| Crystal | Symmetry | Case | Theory | Remark | Result |
|---|---|---|---|---|---|
| Al3AsSb2 | I-4m2, tetragonal | - | GGA-PBEsol | - | mean electron effective mass 0.13 electron masses |
| SnHf3O8 | Immm, orthorhombic | - | r²SCAN | - | formation energy -3.27 eV per atom |
| Cd2MgSTe2 | I-4m2, tetragonal | - | PET-OMAD-S+D3(BJ) (machine-learned potential) | - | lowest optical phonon at the zone centre (negative if imaginary) 29.24 cm⁻¹; mean lattice thermal conductivity at 300 K 3.287 W/(m K); lattice thermal conductivity across the c axis at 300 K 3.698 W/(m K); mean lattice thermal conductivity at 300 K with a single isotope of each element 3.345 W/(m K) |
| Sr2MgCu | P4mm, tetragonal | - | OFR2 | - | density of states within about 0.2 eV of the Fermi level 0.555 states/eV per atom; mean Fermi velocity 4.760 10⁵ m/s |
| HfRhBi | F-43m | - | DFT-LDA | - | mean electron effective mass 0.20 electron masses |
| CaInSeS | R3m, rhombohedral | - | HSE | without LO-TO splitting | highest zone-center phonon frequency 222 cm⁻¹ |
| ordered MgS0.25Se0.5Te0.25 | P-4m2, tetragonal | +0.8% strain applied along the [110] axis | r²SCAN | - | lowest optical phonon at the zone centre (negative if imaginary) 54.65 cm⁻¹; mean electronic relative permittivity 4.378; long-wavelength refractive index (mean over directions) 2.092 |
| ordered Cd0.2Zn0.8S0.2Se0.8 | R3m, rhombohedral | - | r²SCAN | - | lowest optical phonon at the zone centre (negative if imaginary) 30.79 cm⁻¹; mean lattice thermal conductivity at 300 K 6.383 W/(m K); lattice thermal conductivity across the c axis at 300 K 7.294 W/(m K); mean lattice thermal conductivity at 300 K with a single isotope of each element 6.575 W/(m K) |
| VO2F | Imma | - | HSE | - | calculated band gap 1.42 eV |
| Ca4TeSI2 | P2/m, monoclinic | - | GGA-PBEsol | - | lowest optical phonon at the zone centre (negative if imaginary) 55.63 cm⁻¹ |
| NbCoNiAl | F-43m | +1% uniaxial strain along [111] | r²SCAN | without LO-TO splitting | highest zone-center phonon frequency 311 cm⁻¹ |
| TaNb2Mo5 | I4/mmm | - | HSE | - | lowest optical phonon at the zone centre (negative if imaginary) 126.4 cm⁻¹ |
| zincblende magnesium selenide | - | (111)-plane biaxial strain: +2.25% | PET-MAD-S 1.6 (machine-learned potential) | - | volume 27.1 Å³ per atom |
| ordered Mg0.5Zn0.5Hf1.25Zr0.75 | Imm2, orthorhombic | - | DFT-LDA | doubtful: it includes the strain energy of another functional's geometry | formation energy -0.06 eV per atom |
| SnNb2O6 | C2/c | - | r²SCAN | - | shortest distance from Sn to its first shell of neighbours 2.158 Å; longest distance from Sn to its first shell of neighbours 2.374 Å |
| ordered Al0.8Ga0.2P0.8As0.2 | Imm2, orthorhombic | - | HSE | - | calculated band gap 2.18 eV |
| Ca2In2S5 | P-3m1, trigonal | (0001)-plane biaxial strain: +1.6% | PET-MAD-S 1.6+D3(BJ) (machine-learned potential) | without LO-TO splitting | highest zone-center phonon frequency 398 cm⁻¹ |
| ordered SrS0.5Se0.5 | R-3m, rhombohedral | - | r²SCAN | - | lowest optical phonon at the zone centre (negative if imaginary) 102.3 cm⁻¹; mean lattice thermal conductivity at 300 K 7.229 W/(m K); lattice thermal conductivity across the c axis at 300 K 7.153 W/(m K); lattice thermal conductivity along the c axis at 300 K 7.379 W/(m K); mean lattice thermal conductivity at 300 K with a single isotope of each element 7.384 W/(m K) |
| Li2YO6I | R-3 | - | WC | doubtful: it includes the strain energy of another functional's geometry | formation energy -1.76 eV per atom |
| rock-salt BaTe | Fm-3m | - | HSE | - | calculated band gap 2.35 eV |
| HfZr3Mo4N4 | I4mm | - | r2SCAN+SOC | - | volume 13.4 Å³ per atom |
| Na2YSbTe4 | P2/m, monoclinic | - | MS2 | - | calculated band gap 1.01 eV |
| Sr4Te3 | R-3m, rhombohedral | at 2 GPa | PET-OMat-S+D3(BJ) (machine-learned potential) | - | lowest optical phonon at the zone centre (negative if imaginary) 44.56 cm⁻¹ |
| SrBaNI | P-6m2, hexagonal | - | HSEsol | - | calculated smallest direct gap 2.456 eV |